Calculated properties

| Crystal | Symmetry | Functional | Remark | Formation energy from the elements [eV/atom] |
|---|---|---|---|---|
| orthorhombic Hf3ZrCN3 | Pmmm, No. 47 | hybrid DFT (HSE06) | - | -1.7 |
| orthorhombic Rb2PdF3Br | Amm2, No. 38 | DFT (LDA) | doubtful: it includes the strain energy of another functional's geometry | -2.1 |
| hexagonal Sc4GaC2Sb | P-6m2, No. 187 | r2SCAN+D3(BJ)-ATM+SOC | doubtful: it includes the strain energy of another functional's geometry | -0.8 |
| hexagonal ScHf5 | P-62m, No. 189 | RPA@r2SCAN | - | 0.0 |
| orthorhombic CuGe2P3 | Imm2, No. 44 | DFT-PBEsol | - | -0.1 |
| cubic Na3LaO3 | Pm-3m, No. 221 | DFT-PBEsol | - | -2.1 |
| orthorhombic HfNbV2C4 | Pmm2, No. 25 | SOGGA11 | - | -0.8 |
| monoclinic Se2F | C2/m, No. 12 | TM | doubtful: it includes the strain energy of another functional's geometry | -0.6 |
| Pt2Cu3Al3 | P-62m | DFT-PBEsol | - | -0.5 |
| trigonal Ga6N2P3As | P3m1, No. 156 | DFT (r2SCAN) | - | -0.3 |
| tetragonal SrCuPb | I41md, No. 109 | DFT-PBEsol | - | -0.3 |
| tetragonal CuAl4Si | I41/amd, No. 141 | hybrid DFT (HSE06) | doubtful: it includes the strain energy of another functional's geometry | 0.0 |